Simulation summary

Task: estimate the DFT (PBEsol) result for the (110) surface of Mg2MnGaN4 (Pmn21) (8.5 Å film).
Answer: surface energy 1.29 J/m2

Q: What does DFT (PBEsol) give for Nb8Sn(110) (No. 139) (film thickness 13.9 Å)?
A: The surface energy is 2.72 J/m2.

Q: What does r2SCAN meta-GGA give for Au3Zn(11-20) (No. 187) (film thickness 4.4 Å)?
A: The surface energy is 1.01 J/m2.

Task: estimate the GAM result for the (110) surface of Cu2SiO3 (Cmc21) (14.0 Å film) (remark: doubtful: it includes the strain energy of another functional's geometry).
Answer: surface energy 0.40 J/m2

Q: What does vdW-DF-cx give for La3InSn3(100) (No. 12) (film thickness 11.4 Å) (remark: doubtful: it includes the strain energy of another functional's geometry)?
A: The surface energy is 0.94 J/m2.

Q: What does MACE-MPA-0 (machine-learned potential) give for SrCoNi2(11-20) (No. 166) (film thickness 6.0 Å)?
A: The surface energy is 1.31 J/m2.

Q: What does DFT (PBEsol) give for AuCuF6(010) (No. 14) (film thickness 8.3 Å)?
A: The surface energy is 0.46 J/m2.

Task: estimate the vdW-DF-C09 result for BaPtZn3(010) (No. 36) (film thickness 12.0 Å) (remark: doubtful: it includes the strain energy of another functional's geometry).
Answer: surface energy 1.09 J/m2

Q: What does MACE-MPA-0 (machine-learned potential) give for Sc2PdAu(110) (No. 123) (film thickness 9.4 Å)?
A: The surface energy is 0.98 J/m2.

Q: What does r2SCAN meta-GGA give for CoPt2Ni(100) (No. 139) (film thickness 3.8 Å)?
A: The surface energy is 2.20 J/m2.

Task: estimate the HSE06 hybrid DFT result for Cu2CdGeSTe3(010) (No. 8) (film thickness 4.2 Å).
Answer: surface energy 0.31 J/m2

Q: What does HSE06 hybrid DFT give for the (110) surface of Ni4Zn (I4/m) (3.9 Å film) (remark: doubtful: it includes the strain energy of another functional's geometry)?
A: The surface energy is 1.80 J/m2.

Task: estimate the HSE06 hybrid DFT result for Pt2ZnSi2(110) (No. 12) (film thickness 8.2 Å) (remark: doubtful: it includes the strain energy of another functional's geometry).
Answer: surface energy 1.36 J/m2

Task: estimate the DFT (PBEsol) result for Sr2HfPbO6(010) (No. 14) (film thickness 11.8 Å).
Answer: surface energy 1.14 J/m2

Q: What does r2SCAN meta-GGA give for RhPdZnGa(110) (No. 216) (film thickness 4.2 Å)?
A: The surface energy is 1.44 J/m2.

Task: estimate the DFT (PBEsol) result for ScHfAg4(101) (No. 123) (film thickness 13.0 Å).
Answer: surface energy 1.88 J/m2

Task: estimate the r2SCAN+D3(BJ) result for LiScSi2O6 pyroxene(001) (No. 15) (film thickness 5.0 Å).
Answer: surface energy 1.70 J/m2

Task: estimate the DFT-LDA result for Np2Rh2In(100) (No. 127) (film thickness 3.7 Å) (remark: doubtful: it includes the strain energy of another functional's geometry).
Answer: surface energy 1.75 J/m2

Q: What does HSE06 hybrid DFT give for Mg5In6Ga(001) (No. 71) (film thickness 20.2 Å) (remark: doubtful: it includes the strain energy of another functional's geometry)?
A: The surface energy is 0.61 J/m2.

Q: What does DFT (PBEsol) give for ScAuAg(100) (No. 129) (film thickness 7.0 Å)?
A: The surface energy is 1.71 J/m2.

Task: estimate the HSE12s result for Sr2Zn3O5(010) (No. 71) (film thickness 6.3 Å) (remark: doubtful: it includes the strain energy of another functional's geometry).
Answer: surface energy 0.80 J/m2

Q: What does r2SCAN+rVV10+SOC give for VHfNbC3(11-20) (No. 156) (film thickness 9.4 Å) (remark: doubtful: it includes the strain energy of another functional's geometry)?
A: The surface energy is 3.66 J/m2.

Task: estimate the CHGNet 0.3.0 (machine-learned potential) result for the (0001) surface of plutonium trichloride (PuCl3) (No. 176) (film thickness 10.4 Å).
Answer: surface energy 0.15 J/m2

Q: What does SevenNet-0 (machine-learned potential) give for the (100) surface of Rb3O4F (I4/mmm) (10.1 Å film)?
A: The surface energy is 0.26 J/m2.